{"formula": "aqueous Si-O scission with H3PO4 as the etching species (Si(OH)F2-OSiH3 cluster for SiO2)", "case": "6 additional explicit H₂O, etchant at 1 mol L⁻¹, associative reaction path", "xc": "B3LYP-D4/C-PCM", "remark": "this method missed its lab check", "Gibbs energy rise at 25 °C (between the two points that set ωB97M-V's barrier) [kJ/mol]": 44.2}
{"formula": "the aqueous cleavage of the Si-Si bond of Si(SiH3)(OH)2-SiH3 (a cluster model of silicon) by water", "case": "1 further explicit water, in pure water, associative path", "xc": "B3LYP-D4/C-PCM", "remark": "this method missed its lab check", "Gibbs energy rise at 25 °C (between the two points that set ωB97M-V's barrier) [kJ/mol]": 117.7}
{"formula": "attack of HF in water that breaks the Si-Si bond of Si(OH)3-Si(GeH3)3 (a model cluster for SiGe)", "case": "3 additional explicit H₂O, etchant at 1 mol L⁻¹, associative reaction path", "xc": "B3LYP-D4/C-PCM", "remark": "this method missed its lab check", "Gibbs energy rise at 25 °C (between the two points that set ωB97M-V's barrier) [kJ/mol]": 80.0}
{"formula": "Zr–N hydrolysis step in wet etching of surface-oxidized zirconium nitride by pure water (ZrF3-NH2 cluster)", "case": "+3 explicit H2O, pure H2O, hydrolysis", "xc": "B3LYP-D4/C-PCM", "remark": "this method missed its lab check; the metal has fewer neighbors than in many solids, so may react far more easily than its film; the metal may hold too few waters; ωB97M-V's barriers on metals are below measured ones", "Gibbs energy rise at 25 °C (between the two points that set ωB97M-V's barrier) [kJ/mol]": 55.8}
{"formula": "aqueous reaction of water with the SiO2 model cluster Si(OSiH3)(OH)2-OSiH3 that breaks the Si–O bond", "case": "microsolvated by 2 additional waters, in pure water, associative channel", "xc": "B3LYP-D4/C-PCM", "remark": "this method missed its lab check", "Gibbs energy rise at 25 °C (between the two points that set ωB97M-V's barrier) [kJ/mol]": 100.7}
{"formula": "aqueous-phase reaction SiF3-Si(GeH3)3 + OH⁻ (Si–Si cleavage, SiGe cluster model)", "case": "3 additional explicit H₂O, etchant at 1 mol L⁻¹, associative reaction path", "xc": "B3LYP-D4/C-PCM", "remark": "this method missed its lab check", "Gibbs energy rise at 25 °C (between the two points that set ωB97M-V's barrier) [kJ/mol]": 74.0}
{"formula": "H3PO4-induced Ta–N bond rupture in the oxidized tantalum nitride surface model TaO(OH)2-NHTaO(OH)2 under aqueous conditions", "case": "pathway with the entering group first bound to the metal, at 1 M etchant with 3 more explicit waters", "xc": "B3LYP-D4/C-PCM", "remark": "this method missed its lab check; another path, with a much lower barrier, may be taken instead; rough, as its top isn't a saddle; the metal has fewer neighbors than in many solids, so may react far more easily than its film; the metal may hold too few waters; ωB97M-V's barriers on metals are below measured ones; forms with a further bridge, which can be much lower, were left out", "Gibbs energy rise at 25 °C (between the two points that set ωB97M-V's barrier) [kJ/mol]": 35.1}
{"formula": "H3PO4-induced Ge–N bond rupture in the oxidized germanium nitride surface model GeF3-NHGe(OH)3 under aqueous conditions", "case": "3 additional explicit H₂O, etchant at 1 mol L⁻¹, associative reaction path", "xc": "B3LYP-D4/C-PCM", "remark": "this method missed its lab check", "Gibbs energy rise at 25 °C (between the two points that set ωB97M-V's barrier) [kJ/mol]": 57.4}
{"formula": "Al-N hydrolysis step in acidic wet etching of AlN (modeled by the Al(NH2)2(NH3)-NHAl(NH2)2(NH3) cluster) with aqueous H3O⁺", "case": "hydrolysis reaction, 3 additional explicit waters, etchant concentration 1 mol/L", "xc": "B3LYP-D4/C-PCM", "remark": "this method missed its lab check; the metal has fewer neighbors than in many solids, so may react far more easily than its film; the metal may hold too few waters; ωB97M-V's barriers on metals are below measured ones; forms with a further bridge, which can be much lower, were left out", "Gibbs energy rise at 25 °C (between the two points that set ωB97M-V's barrier) [kJ/mol]": 51.9}
{"formula": "reaction in which Br2 in water oxidizes the zinc–tellurium bond of the ZnTe model cluster Zn(OH)(H2O)2-TeH", "case": "extra explicit H2O: 3, etchant: 1 mol/L, reaction type: multistep oxidation", "xc": "B3LYP-D4/C-PCM", "remark": "this method missed its lab check; the metal has fewer neighbors than in many solids, so may react far more easily than its film; the metal may hold too few waters; ωB97M-V's barriers on metals are below measured ones", "Gibbs energy rise at 25 °C (between the two points that set ωB97M-V's barrier) [kJ/mol]": 2.3}
{"formula": "the aqueous cleavage of the Si-N bond of Si(NH2)3-NH2 (a cluster model of silicon nitride) by HF", "case": "4 further explicit waters, etchant at 1 mol/L, associative path", "xc": "B3LYP-D4/C-PCM", "remark": "this method missed its lab check; ωB97M-V's Si-N barriers are far below those from measured etch rates", "Gibbs energy rise at 25 °C (between the two points that set ωB97M-V's barrier) [kJ/mol]": 14.0}
{"formula": "F⁻-mediated aqueous cleavage, with NH4⁺, of the Si-Si bond of SiHF-Si on a cage edge, in a ten-atom silicon cluster model capped with H mimicking a (100) face", "case": "with 3 extra water molecules treated explicitly, 1 mol L⁻¹ preassembled etchant, via an associative pathway", "xc": "B3LYP-D4/C-PCM", "remark": "this method missed its lab check; B3LYP-D4 and ωB97M-V disagree, so the saddle may be misplaced", "Gibbs energy rise at 25 °C (between the two points that set ωB97M-V's barrier) [kJ/mol]": 85.6}
{"formula": "wet-etch step in which H2O2 cleaves the In-N bond of InF2(H2O)-NHIn(OH)2(H2O), a cluster representing InN, in water without breaking its own O-O bond", "case": "pathway with the entering group first bound to the metal, at 1 M etchant with 3 more explicit waters", "xc": "B3LYP-D4/C-PCM", "remark": "this method missed its lab check; the metal has fewer neighbors than in many solids, so may react far more easily than its film; the metal may hold too few waters; ωB97M-V's barriers on metals are below measured ones; forms with a further bridge, which can be much lower, were left out", "Gibbs energy rise at 25 °C (between the two points that set ωB97M-V's barrier) [kJ/mol]": 66.2}
{"formula": "the aqueous cleavage of the Si-O bond of Si(OH)3-OH by F⁻", "case": "4 further explicit waters, etchant at 1 mol/L, associative path", "xc": "B3LYP-D4/C-PCM", "remark": "this method missed its lab check", "Gibbs energy rise at 25 °C (between the two points that set ωB97M-V's barrier) [kJ/mol]": 72.1}
{"formula": "HF2⁻-induced Si-H bond rupture in the SiH2(GeH3)-H cluster of SiGe, with NH4⁺, in water", "case": "with 3 extra water molecules treated explicitly, 1 mol L⁻¹ preassembled etchant, via an associative pathway", "xc": "B3LYP-D4/C-PCM", "remark": "this method missed its lab check", "Gibbs energy rise at 25 °C (between the two points that set ωB97M-V's barrier) [kJ/mol]": 92.0}
{"formula": "B–O bond cleavage in B(OH)2-OSi(OH)3 (a borosilicate glass cluster model) by OH⁻ in aqueous solution", "case": "6 additional explicit H₂O, etchant at 1 mol L⁻¹, associative reaction path", "xc": "B3LYP-D4/C-PCM", "remark": "this method missed its lab check", "Gibbs energy rise at 25 °C (between the two points that set ωB97M-V's barrier) [kJ/mol]": 38.7}
{"formula": "aqueous-phase scission of the gallium–oxygen bond in GaCl2(H2O)-OGa(OH)2(H2O) (a molecular model for Ga2O3) by the F⁻ ion", "case": "pathway with the entering group first bound to the metal, at 1 M etchant with 3 more explicit waters", "xc": "B3LYP-D4/C-PCM", "remark": "this method missed its lab check; the metal has fewer neighbors than in many solids, so may react far more easily than its film; the metal may hold too few waters; ωB97M-V's barriers on metals are below measured ones; forms with a further bridge, which can be much lower, were left out", "Gibbs energy rise at 25 °C (between the two points that set ωB97M-V's barrier) [kJ/mol]": 32.7}
{"formula": "OH⁻-induced Si–Si cleavage of SiH(SiH3)2-SiH3 in water (cluster model for Si)", "case": "6 additional explicit H₂O, etchant at 1 mol L⁻¹, associative reaction path", "xc": "B3LYP-D4/C-PCM", "remark": "this method missed its lab check", "Gibbs energy rise at 25 °C (between the two points that set ωB97M-V's barrier) [kJ/mol]": 83.3}
{"formula": "aqueous oxidation of the Si-Si bond of Si(OH)3-SiH2PH2 (a cluster model of phosphorus-doped silicon) by H2O2", "case": "extra explicit H2O: 3, etchant: 1 mol/L, reaction type: multistep oxidation", "xc": "B3LYP-D4/C-PCM", "remark": "this method missed its lab check", "Gibbs energy rise at 25 °C (between the two points that set ωB97M-V's barrier) [kJ/mol]": 87.7}
{"formula": "aqueous cleavage of the Si-O bond of Si-OH at a bridgehead of the cage Si(OSiH2O)3SiH (a cluster model of SiO2) by OH⁻", "case": "3 additional explicit H₂O, etchant at 1 mol L⁻¹, associative reaction path", "xc": "B3LYP-D4/C-PCM", "remark": "this method missed its lab check", "Gibbs energy rise at 25 °C (between the two points that set ωB97M-V's barrier) [kJ/mol]": 76.1}